Relaxed structures from a DFT study of these cases:
- C on O's site with added H near the interface of amorphous Al2O3 on amorphous In3GaZn2O8
- C on O's site near the interface of amorphous Al2O3 on amorphous In3GaZn2O8

They can include metastable forms and reference structures, such as a clean host or a free molecule. Learned potentials proposed many of the starting structures, and made any amorphous part.

A periodic cell (Al52CGa10In30O157Zn20, charge +2), relaxed in r2SCAN:
270
Lattice="11 0 0 0 11 0 0 0 26.1985" pbc="T T T"
O 0.323 10.071 0.218
O 7.53 9.477 0.264
In 8.241 3.521 0.381
In 2.549 3.736 0.641
O 5.543 7.166 0.637
Zn 6.91 0.235 0.808
Zn 3.583 0.348 0.772
O 9.265 5.151 1.036
Ga 5.725 5.27 1.023
O 5.957 3.196 1.149
In 3.474 7.464 1.105
In 9.397 9.132 1.068
O 1.325 7.737 1.185
O 3.847 5.217 1.412
In 0.109 6.034 1.422
Zn 0.037 2.446 1.63
O 9.168 2.269 1.735
O 3.259 9.685 1.742
O 3.271 2.039 1.941
Zn 1.325 9.744 1.951
O 1.049 3.976 2.316
O 5.819 0.145 2.438
O 9.456 7.505 2.391
O 0.836 0.813 2.588
O 8.845 10.551 2.572
O 6.557 5.608 2.716
Zn 8.48 5.751 2.691
In 5.31 2.145 2.784
O 3.963 7.256 3.177
Zn 4.067 5.188 3.39
Ga 10.295 0.132 3.532
Ga 2.301 1.559 3.495
Zn 8.86 2.795 3.529
In 4.289 9.503 3.548
O 0.217 9.466 3.617
O 0.546 6.508 3.672
O 7.161 2.001 3.94
O 9.482 4.544 4.095
Ga 10.186 7.772 4.098
O 6.17 8.961 4.119
In 7.261 10.731 4.119
O 4.647 3.528 4.227
O 3.485 0.374 4.315
Zn 2.31 7.137 4.263
In 0.639 4.426 4.367
In 6.395 6.932 4.43
O 10.076 1.593 4.615
O 2.602 5.296 4.821
O 1.743 2.562 4.968
O 8.524 7.191 4.98
O 2.953 8.735 5.195
Zn 1.202 9.534 5.301
O 8.877 10.267 5.536
In 6.314 2.908 5.6
O 6.803 5.017 5.554
O 10.858 8.146 5.885
O 6.278 0.462 5.954
Zn 4.272 0.487 6.067
In 3.216 3.844 6.081
In 8.87 5.094 6.051
O 5.244 7.067 6.18
In 9.152 1.179 6.429
O 0.144 4.747 6.566
Zn 1.234 1.534 6.653
O 4.568 2.354 6.651
O 8.135 3.065 6.734
In 8.859 8.506 6.799
O 1.241 10.632 6.849
Zn 0.334 6.621 7.014
In 3.895 8.264 7.066
Zn 5.878 5.583 7.175
O 9.311 6.506 7.577
O 4.226 10.311 7.715
O 10.655 1.859 7.789
O 2.191 2.852 7.763
O 4.143 4.827 7.849
O 1.831 7.696 7.814
O 7.185 8.856 7.999
In 6.395 10.819 7.981
Ga 0.932 9.378 8.117
O 8.269 0.722 8.269
In 0.382 3.727 8.573
In 4.084 2.723 8.689
O 10.199 9.049 8.656
In 7.66 2.984 8.847
O 6.785 4.994 8.807
O 5.895 1.74 9.016
O 4.498 7.877 9.137
Zn 8.612 5.734 9.22
O 9.471 4.007 9.431
In 9.834 0.821 9.597
In 4.688 5.618 9.76
Zn 2.047 7.378 9.766
O 1.772 9.491 9.803
In 6.589 8.238 9.901
In 3.845 9.902 9.894
O 5.924 10.248 10.207
O 3.142 0.994 10.253
O 1.576 4.135 10.282
Ga 10.064 8.134 10.292
O 8.436 7.292 10.431
O 4.509 3.67 10.5
O 0.302 6.813 10.495
O 8.089 1.88 10.725
Zn 6.24 1.2 10.882
Zn 0.553 10.603 10.905
O 3.069 6.441 11.057
O 5.986 6.54 11.114
C 2.612 1.516 11.278
Ga 2.949 3.446 11.409
O 10.238 9.377 11.666
In 1.083 5.468 11.918
O 1.769 0.828 11.993
O 3.728 9.477 12.03
In 8.993 2.873 12.247
Zn 7.78 6.468 12.173
In 4.492 7.385 12.338
O 10.766 3.818 12.535
O 5.383 1.171 12.598
O 7.907 4.636 12.711
O 6.246 8.512 12.749
O 2.743 4.389 12.91
Zn 5.483 10.27 12.856
O 10.017 1.226 13.329
Ga 9.973 8.87 13.404
O 8.7 7.537 13.556
Ga 0.8 1.354 13.66
In 2.5 9.31 13.705
O 0.663 8.34 13.912
O 0.647 5.694 14.027
O 3.451 7.42 14.059
Ga 5.886 1.975 14.157
O 7.74 2.389 14.273
O 5.621 3.819 14.256
Al 10.931 4.14 14.267
Al 7.414 4.226 14.342
Zn 3.824 4.511 14.416
O 1.501 10.944 14.536
In 7.148 8.508 14.646
O 1.013 2.81 14.713
O 6.345 10.47 14.684
O 9.421 9.876 14.886
Al 0.693 7.038 15.087
O 9.425 4.367 15.205
In 9.117 1.01 15.266
O 7.26 5.666 15.425
O 3.103 9.324 15.748
O 5.267 1.566 15.903
Al 3.664 7.584 15.917
O 4.064 5.734 15.979
Al 8.947 5.925 16.036
O 10.165 7.221 15.981
O 5.626 7.664 15.985
Al 6.117 0.045 16.32
O 3.026 3.499 16.279
O 1.935 6.823 16.253
Al 1.88 10.485 16.293
Al 9.758 8.943 16.407
Al 1.262 2.607 16.53
Al 5.765 5.849 16.484
O 10.41 2.025 16.663
Al 2.377 5.144 16.743
O 8.056 8.489 16.675
O 7.801 0.391 16.802
O 2.095 1.11 16.872
O 0.647 4.306 16.922
O 0.318 9.708 16.931
Al 4.556 2.848 16.959
Al 9.785 3.582 17.326
O 5.747 4.155 17.26
O 5.477 9.835 17.42
Al 6.524 8.273 17.538
O 8.885 5.16 17.623
O 8.052 2.866 17.791
O 3.851 7.721 17.899
O 6.611 6.409 18.015
Al 7.268 4.419 18.164
O 2.595 10.234 18.216
Al 7.904 1.227 18.364
O 4.211 2.006 18.445
Al 4.081 9.378 18.387
O 2.526 5.27 18.486
Al 2.545 1.118 18.717
O 1.431 2.58 18.747
Al 0.839 9.619 18.681
Al 2.688 6.94 18.98
O 10.217 3.494 19.147
O 6.46 0.614 19.179
Al 1.1 4.358 19.161
O 1.316 7.998 19.169
O 10.134 9.101 19.246
O 6.808 8.56 19.283
O 9.325 0.878 19.357
O 0.798 0.22 19.539
Al 10.879 1.849 19.513
O 0.038 5.758 19.454
Al 7.199 6.828 19.731
O 7.488 4.729 19.905
Al 9.421 5.043 19.936
Al 10.649 7.444 19.916
Al 5.059 1.559 19.979
O 8.913 6.818 20.042
O 4.51 9.371 20.166
Al 6.357 10.011 20.323
Al 9.452 10.349 20.265
O 3.333 0.897 20.406
O 3.409 6.784 20.574
O 1.823 4.305 20.924
O 5.913 6.409 20.896
O 5.882 2.853 20.973
O 7.952 10.232 21.091
O 0.429 1.914 21.251
Al 6.112 4.652 21.336
Al 4.803 7.779 21.326
O 5.545 0.385 21.401
Al 0.937 0.201 21.456
O 2.056 9.835 21.549
Al 3.769 10.499 21.498
O 9.82 4.64 21.626
O 0.127 7.446 21.63
Al 2.92 5.503 21.673
O 10.4 10.404 21.727
O 6.142 8.809 21.993
Al 1.339 3.091 22.112
O 4.34 4.586 22.228
Al 6.479 1.702 22.305
Al 1.674 8.164 22.402
Al 0.079 5.766 22.531
O 3.592 8.278 22.602
O 8.143 2.286 22.691
Al 7.536 9.583 22.679
O 7.161 4.854 22.837
O 1.852 6.308 22.821
O 2.736 2.412 23.015
Al 8.794 4.081 22.967
O 0.606 4.047 23.347
O 3.95 10.915 23.308
O 0.979 0.432 23.433
Al 10.43 10.008 23.431
Al 4.113 3.401 23.524
O 8.959 8.905 23.486
O 7.01 0.089 23.592
O 5.559 2.387 23.697
O 9.796 5.888 23.782
Al 2.616 0.858 23.889
O 0.72 8.817 23.872
O 4.973 6.436 24.104
Al 6.525 5.765 24.235
Al 4.104 7.902 24.228
Al 8.487 1.472 24.26
Al 9.219 7.381 24.431
Al 5.381 10.795 24.358
O 9.8 0.318 24.578
O 9.305 3.36 24.607
O 5.343 9.095 24.834
O 7.522 7.116 24.858
Al 0.029 3.859 24.976
O 3.979 3.383 25.308
Al 0.489 0.616 25.368
O 2.776 8.04 25.363
O 2.308 0.624 25.567
Al 5.653 2.575 25.595
O 6.572 4.607 25.579
Al 0.986 8.406 25.632
O 7.427 1.778 25.669
O 5.153 0.758 25.841
O 10.239 7.762 25.816
Al 6.512 8.21 25.836
O 0.42 2.338 25.878
O 0.998 4.949 25.985

A periodic cell (Al52CGa10In30O157Zn20, charge +2), relaxed in r2SCAN:
270
Lattice="11 0 0 0 11 0 0 0 26.1985" pbc="T T T"
O 0.324 10.054 0.215
O 7.542 9.459 0.28
In 8.263 3.471 0.406
Zn 3.584 0.325 0.747
In 2.58 3.735 0.654
O 5.57 7.162 0.661
Zn 6.886 0.216 0.767
Ga 5.77 5.272 1.045
O 9.271 5.103 1.075
In 3.481 7.436 1.081
In 9.405 9.083 1.09
O 6 3.184 1.16
O 1.326 7.713 1.164
O 3.89 5.202 1.424
In 0.123 5.997 1.419
Zn 0.085 2.397 1.606
O 9.219 2.197 1.732
O 3.309 9.659 1.729
O 3.349 2.011 1.924
Zn 1.371 9.695 1.924
O 1.094 3.923 2.296
O 9.506 7.445 2.417
O 5.894 0.085 2.455
O 0.913 0.759 2.566
O 8.938 10.465 2.638
In 5.38 2.104 2.792
O 6.58 5.606 2.779
Zn 8.519 5.679 2.75
O 3.993 7.249 3.146
Zn 4.199 5.194 3.401
Ga 10.414 0.07 3.536
Ga 2.391 1.497 3.457
In 4.394 9.446 3.513
Zn 8.981 2.693 3.552
O 0.64 6.441 3.648
O 0.311 9.396 3.633
O 7.242 1.96 3.9
O 9.573 4.458 4.11
Ga 10.287 7.691 4.104
In 7.375 10.68 4.13
O 4.771 3.525 4.235
O 6.251 8.911 4.207
O 3.589 0.328 4.288
Zn 2.394 7.097 4.274
In 0.743 4.371 4.36
In 6.52 6.886 4.556
O 10.137 1.47 4.662
O 2.694 5.266 4.846
O 1.857 2.526 4.901
O 8.648 7.087 5.025
O 3.101 8.673 5.221
Zn 1.33 9.426 5.288
In 6.472 2.829 5.605
O 6.956 4.93 5.672
O 8.926 10.164 5.673
O 6.42 0.457 5.92
O -0.001 8.015 5.889
Zn 4.404 0.461 6.017
In 3.353 3.802 6.06
In 9.032 4.966 6.099
O 5.3 6.921 6.267
Zn 1.37 1.465 6.541
In 9.373 1 6.58
O 4.701 2.317 6.621
O 0.226 4.633 6.581
O 8.278 2.883 6.795
In 9.05 8.363 6.836
O 1.403 10.555 6.791
Zn 0.515 6.493 7.055
In 3.992 8.213 7.114
Zn 5.96 5.436 7.271
O 10.88 1.696 7.736
O 2.303 2.809 7.654
O 9.469 6.369 7.654
O 4.467 10.29 7.653
O 1.945 7.626 7.832
O 7.306 8.694 7.912
In 6.616 10.703 7.858
O 4.261 4.711 8.011
Ga 1.071 9.367 8.114
O 8.437 0.577 8.496
In 0.446 3.446 8.61
In 4.113 2.55 8.656
O 10.357 9.008 8.699
In 7.778 2.737 8.869
O 6.899 4.816 8.912
O 5.938 1.585 9.017
O 4.591 7.993 9.236
Zn 8.733 5.543 9.25
O 9.52 3.789 9.624
O 2.182 9.537 9.594
Zn 2.348 7.48 9.8
In 6.719 8.039 9.797
In 4.278 10.15 9.814
In 4.891 5.36 9.936
O 6.48 10.116 10.179
O 3.27 1.183 10.323
O 1.699 3.82 10.259
Ga 10.206 8.071 10.306
O 8.603 7.128 10.403
In 8.586 10.935 10.458
O 4.651 3.422 10.614
O 0.609 6.989 10.679
O 10.599 1.336 10.913
O 7.812 1.807 10.962
Zn 1.884 10.798 10.964
Zn 5.862 1.907 11.066
O 3.237 6.283 11.059
O 6.064 6.551 11.184
Ga 2.981 2.866 11.271
O 9.704 9.512 11.495
C 0.571 1.016 11.623
In 1.387 5.319 11.841
In 9.172 3.039 11.893
O 3.586 9.704 11.902
Zn 7.872 6.374 12.157
In 4.479 7.523 12.267
O 10.748 4.14 12.437
O 7.809 4.519 12.568
O 5.151 1.324 12.746
O 6.083 8.725 12.736
O 2.709 3.813 12.787
Zn 5.368 10.464 12.955
Ga 9.79 8.977 13.312
O 9.717 1.515 13.434
O 8.553 7.609 13.483
Ga 0.584 1.513 13.56
In 2.336 9.417 13.624
O 0.494 8.377 13.704
O 3.33 7.568 13.939
O 0.965 5.659 14.056
O 5.506 3.976 14.172
Al 10.883 4.29 14.178
Ga 5.737 2.138 14.283
Al 7.382 4.274 14.273
O 1.344 0.073 14.436
Zn 3.632 4.383 14.357
O 7.512 2.517 14.612
In 7.016 8.57 14.613
O 0.81 2.897 14.72
O 6.279 10.551 14.73
O 9.307 9.959 14.816
O 9.335 4.603 14.944
Al 0.649 7.106 14.95
In 8.948 1.143 15.314
O 7.149 5.749 15.332
O 2.967 9.425 15.66
O 3.919 5.805 15.847
O 10.101 7.288 15.828
Al 3.545 7.674 15.844
Al 8.846 6.016 15.932
O 5.504 7.722 15.931
O 5.097 1.613 15.975
O 2.897 3.571 16.241
O 1.822 6.969 16.22
Al 1.75 10.591 16.209
Al 9.672 8.995 16.309
Al 6.028 0.125 16.361
Al 5.636 5.885 16.37
Al 1.108 2.682 16.5
O 7.979 8.485 16.614
O 10.28 2.115 16.709
Al 2.251 5.251 16.666
O 7.717 0.418 16.863
O 1.958 1.189 16.854
O 0.215 9.776 16.877
Al 4.407 2.927 16.99
O 0.536 4.374 16.979
O 5.623 4.223 17.206
Al 9.678 3.628 17.429
O 5.392 9.869 17.405
O 8.779 5.197 17.496
Al 6.432 8.3 17.498
O 7.935 2.928 17.857
O 3.762 7.79 17.85
O 6.511 6.443 17.954
Al 7.156 4.509 18.107
O 2.515 10.304 18.182
Al 7.814 1.283 18.404
O 2.453 5.341 18.419
Al 3.993 9.435 18.369
O 4.087 2.095 18.483
Al 0.758 9.668 18.631
Al 2.437 1.167 18.713
O 1.331 2.628 18.772
Al 2.62 6.997 18.941
Al 1.034 4.42 19.107
O 1.247 8.054 19.143
O 6.352 0.653 19.174
O 10.112 3.548 19.199
O 6.731 8.588 19.246
O 10.07 9.147 19.232
O 9.245 0.939 19.389
O 10.96 5.803 19.444
O 0.719 0.257 19.534
Al 10.801 1.903 19.546
Al 7.128 6.858 19.692
O 7.416 4.811 19.863
Al 10.588 7.494 19.903
Al 4.969 1.607 19.988
Al 9.351 5.098 19.976
O 8.844 6.87 20.034
O 4.443 9.411 20.148
Al 6.292 10.045 20.298
Al 9.405 10.392 20.257
O 3.249 0.927 20.417
O 3.346 6.824 20.536
O 1.779 4.345 20.891
O 5.851 6.448 20.88
O 5.841 2.892 20.965
O 7.895 10.255 21.062
O 0.384 1.939 21.271
Al 6.064 4.694 21.326
Al 4.744 7.818 21.287
O 5.483 0.426 21.4
Al 0.896 0.222 21.452
O 2.013 9.848 21.548
Al 3.717 10.531 21.492
O 9.767 4.675 21.641
Al 2.877 5.537 21.642
O 0.081 7.469 21.618
O 10.351 10.432 21.726
O 6.083 8.845 21.968
Al 1.326 3.123 22.088
O 4.296 4.623 22.218
Al 6.443 1.733 22.29
Al 1.636 8.179 22.387
Al 0.044 5.786 22.527
O 3.558 8.276 22.594
Al 7.495 9.592 22.648
O 8.113 2.303 22.685
O 7.122 4.875 22.83
O 1.814 6.331 22.803
O 2.716 2.441 23.013
Al 8.758 4.099 22.983
O 0.587 4.068 23.33
O 3.917 10.922 23.308
O 0.962 0.441 23.432
Al 10.387 10.001 23.419
Al 4.093 3.434 23.522
O 8.915 8.904 23.463
O 6.986 0.096 23.576
O 5.54 2.416 23.69
O 9.771 5.897 23.789
Al 2.594 0.884 23.884
O 0.684 8.819 23.865
O 4.943 6.428 24.147
Al 8.47 1.467 24.239
Al 6.501 5.763 24.249
Al 4.087 7.906 24.214
Al 5.359 10.797 24.339
Al 9.192 7.391 24.422
O 9.775 0.305 24.569
O 9.293 3.362 24.604
O 5.334 9.097 24.832
O 7.502 7.116 24.855
Al 0.029 3.845 24.962
Al 0.475 0.596 25.35
O 3.981 3.392 25.311
O 2.764 8.046 25.352
O 2.299 0.626 25.563
Al 5.661 2.594 25.589
O 6.58 4.597 25.586
Al 0.97 8.398 25.619
O 7.424 1.769 25.658
O 5.155 0.76 25.829
O 10.219 7.754 25.81
Al 6.505 8.212 25.837
O 0.402 2.318 25.851
O 1.005 4.925 25.981

A periodic cell (Al52CGa10In30O157Zn20, charge +3, net moment 1 μB), relaxed in r2SCAN:
270
Lattice="11 0 0 0 11 0 0 0 26.1985" pbc="T T T"
O 0.329 10.071 0.215
O 7.527 9.473 0.256
In 8.231 3.523 0.376
In 2.546 3.72 0.629
O 5.529 7.152 0.613
Zn 6.914 0.235 0.799
Zn 3.595 0.331 0.779
O 9.26 5.162 0.997
Ga 5.711 5.259 1.012
O 5.965 3.194 1.14
In 3.472 7.457 1.115
In 9.397 9.134 1.056
O 1.327 7.741 1.185
O 3.837 5.202 1.417
In 0.099 6.046 1.409
Zn 0.029 2.439 1.613
O 9.162 2.252 1.708
O 3.263 9.667 1.751
O 3.277 2.026 1.94
Zn 1.326 9.734 1.953
O 1.056 3.951 2.303
O 5.812 0.14 2.426
O 9.443 7.511 2.389
O 0.839 0.81 2.563
Zn 8.455 5.766 2.644
O 8.835 10.544 2.558
O 6.539 5.6 2.703
In 5.315 2.143 2.771
O 3.971 7.227 3.199
Zn 4.037 5.141 3.391
Ga 10.299 0.137 3.483
Ga 2.296 1.56 3.49
Zn 8.829 2.788 3.495
O 0.21 9.469 3.627
In 4.253 9.489 3.578
O 0.539 6.504 3.659
O 7.15 1.991 3.951
O 9.444 4.544 4.022
Ga 10.175 7.766 4.094
O 6.136 8.953 4.143
In 7.237 10.712 4.088
O 4.603 3.474 4.242
O 3.423 0.34 4.338
In 0.614 4.411 4.319
Zn 2.302 7.119 4.274
In 6.329 6.917 4.415
O 10.051 1.577 4.581
O 2.585 5.278 4.837
O 1.724 2.543 4.979
O 8.49 7.171 4.981
O 2.94 8.704 5.225
Zn 1.195 9.528 5.312
O 6.723 4.977 5.54
In 6.249 2.853 5.618
O 8.799 10.226 5.551
O 6.209 0.49 5.923
O 10.838 8.133 5.89
In 8.798 5.118 5.954
Zn 4.194 0.503 6.09
In 3.179 3.84 6.112
O 5.264 7.066 6.237
In 9.08 1.16 6.357
O 0.043 4.755 6.432
Zn 1.247 1.499 6.641
O 4.483 2.352 6.738
O 8.111 3.066 6.741
In 8.844 8.467 6.809
O 1.278 10.6 6.89
Zn 0.323 6.608 7.017
In 3.888 8.236 7.107
Zn 5.838 5.53 7.176
O 9.299 6.443 7.569
O 10.605 1.778 7.708
O 4.221 10.29 7.732
O 2.084 2.955 7.789
O 1.857 7.643 7.832
In 6.36 10.793 7.916
O 4.129 4.803 7.991
O 7.199 8.858 8.06
Ga 0.967 9.323 8.136
O 8.226 0.687 8.218
In 0.173 3.709 8.305
O 10.261 8.907 8.695
In 3.998 2.738 8.813
In 7.591 2.922 8.815
O 6.815 4.974 8.808
O 5.839 1.683 8.99
Zn 8.608 5.699 9.201
O 4.475 7.89 9.251
In 9.818 0.663 9.497
O 9.487 3.936 9.574
In 4.869 5.603 9.816
Zn 2.21 7.338 9.781
O 1.802 9.469 9.833
In 3.833 10.005 9.894
In 6.67 8.284 9.978
O 3.138 1.159 10.166
Ga 10.251 7.919 10.309
O 5.91 10.255 10.312
O 0.531 6.606 10.54
O 8.54 7.222 10.453
O 1.83 2.888 10.625
O 4.864 3.643 10.578
O 8.13 1.823 10.662
Zn 6.348 1.117 10.818
C 2.209 1.742 10.879
Zn 0.537 10.561 10.907
O 3.205 6.292 11.111
O 6.075 6.602 11.222
O 10.328 9.236 11.644
In 9.276 3.086 11.778
O 1.71 0.99 11.866
In 1.581 5.251 11.99
O 3.686 9.534 12.042
Zn 7.883 6.391 12.164
Ga 4.683 3.29 12.316
O 10.966 3.993 12.414
In 4.558 7.48 12.37
O 7.896 4.497 12.504
O 5.327 1.434 12.559
O 6.237 8.727 12.767
Zn 5.344 10.416 12.78
O 3.09 3.968 12.894
O 10.002 1.453 13.244
Ga 9.966 8.784 13.369
Ga 0.806 1.403 13.54
O 8.64 7.506 13.573
In 2.427 9.303 13.684
O 5.592 3.711 13.936
O 0.643 8.26 13.904
O 3.432 7.426 14.035
O 1.042 5.564 14.122
Al 0.002 4.164 14.18
Al 7.554 4.166 14.203
Ga 6.009 1.786 14.328
O 7.718 2.409 14.506
O 1.43 10.966 14.467
Zn 3.697 4.479 14.586
In 7.145 8.674 14.614
O 6.266 10.759 14.642
O 1.022 2.81 14.67
O 9.412 4.526 14.833
O 9.388 9.883 14.793
Al 0.735 6.977 15.084
In 9.167 1.049 15.213
O 7.195 5.584 15.286
O 3.076 9.354 15.703
Al 8.91 5.92 15.853
O 10.156 7.206 15.894
Al 3.657 7.616 15.912
O 5.637 7.694 15.917
O 5.224 1.625 16.026
O 4.055 5.762 15.977
O 2.997 3.54 16.312
O 1.931 6.882 16.315
Al 9.765 8.941 16.332
Al 1.855 10.518 16.256
Al 6.11 0.117 16.417
Al 5.782 5.867 16.414
Al 1.224 2.625 16.487
O 10.39 2.077 16.625
O 8.044 8.54 16.599
O 7.828 0.392 16.787
Al 2.291 5.178 16.777
O 2.06 1.136 16.862
O 0.6 4.321 16.881
O 0.296 9.725 16.895
Al 4.514 2.903 17.048
O 5.743 4.181 17.218
Al 9.79 3.568 17.422
O 8.862 5.114 17.418
O 5.46 9.822 17.378
Al 6.527 8.276 17.499
O 8.055 2.857 17.841
O 6.646 6.426 17.937
O 3.868 7.731 17.886
Al 7.282 4.428 18.105
O 2.589 10.245 18.183
Al 7.91 1.212 18.369
Al 4.075 9.388 18.384
O 4.157 2.058 18.509
O 2.504 5.276 18.506
Al 2.506 1.122 18.739
Al 0.833 9.625 18.66
O 1.4 2.6 18.765
Al 2.7 6.954 18.978
O 6.425 0.603 19.124
O 10.196 3.504 19.198
Al 1.109 4.362 19.236
O 1.32 8.003 19.151
O 6.811 8.559 19.242
O 10.146 9.105 19.244
O 9.33 0.875 19.363
O 0.808 0.231 19.531
O 0.02 5.752 19.452
Al 10.872 1.852 19.552
Al 7.203 6.822 19.692
O 7.508 4.762 19.848
Al 10.658 7.449 19.913
Al 5.046 1.553 19.998
Al 9.415 5.057 20
O 8.915 6.83 20.03
O 4.511 9.364 20.151
Al 6.354 9.993 20.312
Al 9.458 10.342 20.268
O 3.32 0.873 20.421
O 3.407 6.784 20.576
O 5.911 6.399 20.852
O 5.907 2.849 20.961
O 1.822 4.311 20.956
O 7.951 10.23 21.072
O 0.434 1.915 21.27
Al 6.107 4.649 21.327
Al 4.811 7.767 21.323
O 5.556 0.379 21.382
Al 0.949 0.199 21.472
O 2.047 9.816 21.536
Al 3.764 10.469 21.505
O 0.139 7.43 21.626
O 9.828 4.641 21.659
Al 2.929 5.512 21.692
O 10.403 10.409 21.729
O 6.157 8.797 21.961
Al 1.344 3.087 22.143
O 4.349 4.577 22.213
Al 6.493 1.69 22.305
Al 1.676 8.166 22.403
Al 0.094 5.769 22.563
O 3.604 8.3 22.59
O 8.154 2.285 22.69
Al 7.539 9.579 22.667
O 7.165 4.861 22.82
O 1.869 6.32 22.84
O 2.748 2.411 23.019
Al 8.789 4.075 22.983
O 3.96 10.915 23.3
O 0.999 0.431 23.427
O 0.621 4.058 23.365
Al 10.428 10.003 23.433
Al 4.125 3.4 23.521
O 8.959 8.901 23.479
O 7.011 0.086 23.573
O 5.566 2.384 23.686
O 9.805 5.887 23.804
Al 2.633 0.858 23.894
O 0.722 8.817 23.869
O 4.974 6.441 24.05
Al 6.522 5.767 24.223
Al 4.104 7.904 24.221
Al 8.506 1.48 24.262
Al 9.216 7.381 24.437
Al 5.388 10.793 24.354
O 9.813 0.319 24.573
O 9.31 3.353 24.609
O 5.35 9.091 24.821
O 7.519 7.113 24.853
Al 0.027 3.87 24.988
O 3.986 3.382 25.302
Al 0.503 0.614 25.368
O 2.782 8.037 25.362
O 2.32 0.616 25.57
Al 5.658 2.57 25.585
O 6.559 4.602 25.56
Al 0.994 8.409 25.631
O 7.428 1.775 25.657
O 5.155 0.755 25.834
O 10.243 7.764 25.816
Al 6.509 8.207 25.833
O 0.44 2.342 25.868
O 1.001 4.956 25.991
